DFT results

Compound & Symmetry & Case & Functional & Remark & Result \\
\hline
KCaFe4P4 & P4/mmm & - & PBEsol & - & formation energy -0.77 eV atom⁻¹ \\
ordered Mg0.75Zn0.25Te & P-43m & neutral Mg vacancy, magnesium chemical potential at its upper limit & r2SCAN+rVV10 & - & defect formation enthalpy ΔHf 4.18 eV \\
Ag4In3Ga(SeO4)8 & C2/m & - & r2SCANh & - & calculated band gap with SOC 2.54 eV; mass per unit volume 4.83 g cm⁻³; energy above the lowest-energy combination of other phases 4 meV atom⁻¹ \\
CaNdMnTiO6 & Pc & (010) facet & r2SCAN & the crystal distorts in a learned potential; 4f levels left out & E_vac − E_CBM (semilocal DFT) 4.62 eV; IE (semilocal DFT) 4.74 eV \\
Ag2CdGeTe2Se2 & C2 & - & r2SCAN & - & incompressibility 45 GPa \\
Ti2MoSi6 & C222 & - & r2SCAN & - & mass per unit volume 4.85 g cm⁻³; energy above the lowest-energy combination of other phases 12 meV atom⁻¹; cohesive energy (E_coh) 5.29 eV atom⁻¹; DOS at EF 0.26 per eV per atom \\
RaCu2GeS4 & P3121 & - & r2SCAN & - & conduction-band effective mass 0.22 m_0 \\
Cs3BAs2 & C2/c & (22-1) surface & r2SCAN & - & E_surf 0.19 J/m2 \\
Na3LiHf2S6 & C2/m & In replacing Hf & r2SCAN, against HSE06's band edges & - & acceptor charge transition level referenced to the VBM 0.60 eV; depth of the deepest CTL from the closest band edge 0.60 eV \\
BaAl3Si & I4mm & - & r2SCAN & - & incompressibility 58 GPa \\
Co2Al5 & P6_3/mmc & O interstitial & r2SCAN & - & O binding energy (one added atom) 2.43 eV; partial atomic volume of a single added O atom 7.8 Å³; net spin moment change of the simulation cell after inserting one oxygen atom 0.00 Bohr magnetons \\
Pr3Ir4Si4 & Immm & - & r2SCAN & 4f moments left out & total magnetic moment per atom 0.00 μ_B/atom \\
Ag2MgGeSe4 & I-4 & - & HSE06 & - & V/N 26.1 Å^3/atom \\
MgMnN2 & R-3m & neutral N vacancy, nitrogen chemical potential at its upper limit & r2SCAN+rVV10 & - & defect formation enthalpy ΔHf 2.01 eV \\
Pd2Si & P-62m & - & PBEsol & - & total magnetic moment per atom 0.00 μ_B/atom \\
Ba3CoSb2O9 & P63/mmc & neutral O vacancy, O-rich & r2SCAN+U & - & defect formation enthalpy ΔHf 3.60 eV \\
MnAl3 & I4/mmm & (213) surface & r2SCAN & - & E_surf 1.21 J/m2 \\
anti-Th3P4-type Gd4Sb3 & - & (110) facet & r2SCAN+rVV10 & - & E_surf 1.16 J/m2 \\
CaSnSe2 & I4_1/amd & (103) facet & r2SCAN+rVV10 & - & E_surf 0.53 J/m2 \\
brannerite-type MgV2O6 & C2/m & (20-1) surface & r2SCAN & - & anion-site hydrogen adsorption energy ΔE_ads -0.58 eV \\
Ag8Cd3Ge4TaTe12Se4 & Cm & - & r2SCAN+rVV10 & - & mass per unit volume 6.01 g cm⁻³; energy above the lowest-energy combination of other phases 102 meV atom⁻¹; cohesive energy (E_coh) 3.10 eV atom⁻¹; DOS at EF 0.10 per eV per atom \\
BaMn(PO4)F2 & P2_1/c & - & r2SCAN+U & - & V/N 13.2 Å^3/atom \\
MgFeCrO4 & P4122 & neutral O vacancy, O-rich & r2SCAN+U & - & defect formation enthalpy ΔHf 5.15 eV \\
AuPS & Pnma & - & r2SCAN & - & formation energy -0.07 eV atom⁻¹ \\
YNiZn & P-62m & (21-30) facet, without spin polarization & r2SCAN & - & E_surf 1.39 J/m2 \\
Ca3InSn3 & Imm2 & - & r2SCAN+rVV10 & - & Wulff-shape surface energy Σγ_hkl A_hkl/ΣA_hkl 0.64 J/m2; flatness of the minimum-surface-energy crystal shape 1.142; equilibrium crystal shape (ECS) elongation 1.01; ECS sphericity 0.92; E_f of a 5 nm nanoparticle -0.454 eV atom⁻¹ \\
Ag3SiTe4 & I-42m & - & r2SCAN+rVV10 & - & total magnetic moment per atom 0.00 μ_B/atom \\
La2TiPd9 & P4/mmm & (112) facet & r2SCAN & - & vacuum work function 3.67 eV \\
Rb2ZnGeTe4 & I-42m & - & HSE06 & - & total magnetic moment per atom 0.00 μ_B/atom \\
ZrPd6Bi & P4/mmm & (113) facet & r2SCAN+rVV10 & - & E_surf 1.64 J/m2 \\
LaZnGe & P6_3/mmc & (10-14) facet & r2SCAN & - & vacuum work function 3.43 eV \\
Bi4SeS5 & C2/m & (201) surface & r2SCAN & on (201), next to Bi and S & DFT-r2SCAN reaction barrier for H2 dissociation starting from the free molecule and clean surface 0.72 eV; dissociation barrier of adsorbed H2 (r2SCAN) 0.79 eV; r²SCAN transition state energy for dissociative chemisorption of H2 0.72 eV; dissociative chemisorption energy of H2 with fragments on neighbouring sites at the r²SCAN level -0.02 eV \\